{"formula": "thermal ALD of Rh on Rh(111) from Rh(Me-amd)(CO)2, then AlH3(N(CH3)3)", "case": "doses: 10 Pa for 2 s then 100 Pa for 10 s, with 5 s purges, Me-amd: N,N'-dimethylacetamidinate", "xc": "a mean-field microkinetic model on rev-vdW-DF2 (worse than guessing on published processes)", "remark": "this model missed its lab check; the model has no sink for the precursor's carbon, so any that stays limits growth; by-products leave only because the model's crowding weakens their binding; the cycles deposit an excess of the co-reactant's metal, with solid AlN favoured; the co-reactant alone keeps depositing its own metal", "net Rh gain per ALD cycle at a substrate temperature of 100 °C [atoms/nm²]": 0.035, "net Rh gain per ALD cycle at a substrate temperature of 200 °C [atoms/nm²]": 0.034}